Simulation summary

W(110) bonded to Ti-terminated CaTiO3(010) | r2SCAN+rVV10 (remark: this method failed a lab check: a work of adhesion's change between two substrates) | work of separation W_sep: 2.85 J/m² | interfacial work of adhesion (bounded above by 2γ of the metal): 2.85 J/m² | contact angle: 106 °